Calculated properties

tetragonal BaS23SrY26Zn5 (P4/mmm)
functional: DFT-r2SCAN
bulk modulus: 83 GPa

orthorhombic scandium bismuth telluride Sc4Bi3Te (Cmmm)
functional: r2SCAN+rVV10
bulk modulus: 67 GPa

MoO3-II (P21/m)
functional: DFT-PBEsol
bulk modulus: 28 GPa

tetragonal AsCsGe2Rh4 (P4/nmm)
functional: DFT-PBEsol
bulk modulus: 57 GPa

rhombohedral ClHNY (R-3m)
functional: r2SCAN+D4
bulk modulus: 32 GPa

tetragonal C2Se2WY2 (I4/mmm)
functional: DFT-r2SCAN
bulk modulus: 96 GPa

orthorhombic samarium(III) bromide (Cmcm)
functional: r2SCAN+rVV10
bulk modulus: 27 GPa

triclinic LiMn2(PO4)2·2H2O (P1)
functional: r2SCAN+U
bulk modulus: 65 GPa